DFT results

[transition-state theory on rev-vdW-DF2//r2SCAN+rVV10] methylated amorphous SiO₂ with 2.8 Si-CH₃/nm² and 1.4 OH/nm² (model of SiOCH), reaction O-[C3H9Si]* + RuCp2 → O-Ru(C5H5)* + [C3H9Si]C5H5 (RuCp2 = bis(cyclopentadienyl)ruthenium) at a full inhibitor layer of (dimethylamino)trimethylsilane (bound by SiMe3(NMe2) + H* → SiC3H9* + C2H7N; 0.7 per nm²), 1.45 nm² surface unit cell, gas-phase pressure of 10 Pa (remark: not checked against measurements; a higher saddle may lie on the way; from a constrained structure, not a true saddle; one patch of a glass that a learned potential made; the slab may have a lower form; with estimated vibrations): log10 of the surface reaction rate constant relative to the adsorbed state, k in s⁻¹, T = 250 °C = -21.1
[r2SCAN+rVV10] clean Si(001)-2×1, with one Ga atom just under the site, reaction SiH2Cl2(g) → SiHCl2* + H* (dissociative adsorption) at the two atoms of one dimer (bare Si and bare Si), 2.36 nm² cell (remark: not checked against measurements): adsorption energy before reaction (negative if bound) = -0.36 eV, energy change on going from the separated reactants to the product = -2.45 eV
[r2SCAN-D4/SMD//B3LYP-D4] hydrolytic cleavage of the Si-Si bond of Si(SiH₃)₃-SiH₃ in liquid water (cluster model for Si), pure water, 3 explicit water molecules added, direct adduct-free alternative to the lowest pathway identified (remark: this method missed its lab check): ΔG‡(25 °C, largest rise from reactants or any earlier minimum) = 151.8 kJ mol⁻¹
[LAK on r2SCAN geometries] amorphous In-Ga-Zn oxide (In:Ga:Zn = 1:1:2), O atom (bonded to 3 Zn; to 4 Zn without the defect; 1.63 Å from the defect) at interstitial H (charge -1; as a hydroxyl; nearest metals Zn at 2.5 Å, Zn at 2.5 Å, Zn at 2.6 Å, Ga at 2.7 Å and In at 2.8 Å) (remark: such values missed their lab check; a learned potential made the glass; metals trap two of the electrons, and in HSE06 such forms are almost never as stable as charge +1; includes a lasting rearrangement of the glass): ¹⁷O quadrupolar coupling constant C_Q = -2.68 MHz
[HSE06] a C vacancy near the interface of SiO2 on 4H-SiC(11-20), 6.8 Å into the 4H-SiC from interface 2, at a site bonded to 4 Si (remark: one site in one model; a metastable level; this method missed its lab check): Fermi level above the amorphous SiO₂ VBM at which charge states -1 and -2 have equal formation energy = 4.85 eV, Ec − E(-1/-2), amorphous SiO₂ = 2.62 eV
[optB88-vdW//r2SCAN+rVV10] amorphous MoO₃, OH coverage 4.1 nm⁻² (native MoOx model), reaction O-H* + MoO2Cl2 → O-MoO2Cl* + HCl at a full inhibitor layer of (dimethylamino)trimethylsilane (bound by SiMe3(NMe2) + H* → SiC3H9* + C2H7N; 2.7 per nm²), simulation cell cross-section 1.46 nm² (remark: not checked against measurements; a surface atom is drawn up, over an unknown barrier; one patch of a glass that a learned potential made): overall energy change of reaction from isolated reactants to isolated products = 0.08 eV
[r2SCAN on HSE06 geometries] GaInO₄Zn (P2/m, no. 10), complex of Zn on the Ga site and a N dopant on an O site, Ga and Zn ordered in rows, charge +3, spin 1/2, on the O site with 1 Ga and 3 In at a mean 2.15 Å, about C1 symmetry, nucleus: In with 5 O at 2.05 to 2.27 Å and 1 N at 2.28 Å, 2.28 Å from the atom with the most spin: e²Qq/h of ¹¹⁵In = 142 MHz, net spin within the atom's Voronoi cell = 0.009 electrons
[ωB97M-V/SMD//B3LYP-D4] aqueous oxidation of the Si-Si bond of Si(SiH3)(NH2)(OH)-SiH3 (a cluster model of silicon with nitrogen) by H2O2, multistep oxidation in 1 M etchant with 3 extra explicit solvent waters (remark: this method missed its lab check; the change with temperature is unreliable): ΔG‡(80 °C, largest rise from reactants or any earlier minimum) = 81.5 kJ mol⁻¹, log10 of the Eyring rate constant per bond (s⁻¹) at 80 °C and 1 M etchant = 0.8
[HSE06 (partly with r2SCAN force constants) + T-matrix and Boltzmann transport] C (Fd-3m), H on C's site, charge +1, H relaxed off the site, no free-carrier scattering, 1e20 defects/cm³ (remark: the same calculation in r2SCAN missed its lab check on dopants that give free carriers; from a small supercell, whose images affect the defect strongly): mean rate of pure mass-difference scattering of phonons by defects at 4 THz = 0.032 ns⁻¹, mean rate of pure mass-difference scattering of phonons by defects at 6 THz = 0.16 ns⁻¹, mean rate of pure mass-difference scattering of phonons by defects at 8 THz = 0.49 ns⁻¹, mean rate of pure mass-difference scattering of phonons by defects at 12 THz = 2.3 ns⁻¹, mean rate of pure mass-difference scattering of phonons by defects at 16 THz = 7.8 ns⁻¹, mean rate of pure mass-difference scattering of phonons by defects at 24 THz = 37 ns⁻¹
[CCSD(T)//ωB97X-D3(BJ)] gaseous CoClBr, name: bromochlorocobalt (remark: not checked against measurements): vertical ionisation energy (VIE) = 10.59 eV, adiabatic ionisation energy = 10.52 eV, vertical electron affinity (VEA) = 2.53 eV, adiabatic electron affinity = 2.55 eV, anion VDE = 2.68 eV
[optB88-vdW//rev-vdW-DF2] the reaction SiH2N(C(CH3)(NCH3))(CH3)* → SiHN(C(CH3)(NCH3))(CH3)* + H* on Ru(10-15) (remark: not checked against measurements): reaction energy E_rxn, non-interacting separate adsorbates = -0.58 eV
[r2SCAN with HSE06 band edges] Al₇N₈Sc (Cm, no. 8), Re dopant on a Sc site, chemically ordered alloy, growth conditions giving the lowest formation energy, Δμ(Re) = 0 eV, Δμ(Sc) = -3.33 eV with respect to elemental Re and Sc (remark: the host itself is unstable; the chemical potentials are unsure; an unsure finite-size correction; not checked against measurements): energy of formation for net charge +4 with the electron chemical potential at the VBM = -4.14 eV, energy of formation for net charge +3 with the electron chemical potential at the VBM = -3.66 eV, energy of formation for net charge -3 with the electron chemical potential at the VBM = 18.54 eV, energy of formation for net charge -4 with the electron chemical potential at the VBM = 24.37 eV